{"compound": "the reaction ScBr* → Sc* + Br* on Al/Sc-terminated Al3Sc(111)", "method": "rev-vdW-DF2", "Sc–Br distance in the transition state, breaking bond [Å]": 4.33, "TS imaginary mode frequency with a frozen slab (absolute value) [cm⁻¹]": 35, "net Bader charge of the adsorbate at the transition state [e]": 0.28, "change in forward activation energy on including zero-point energy [eV]": -0.01}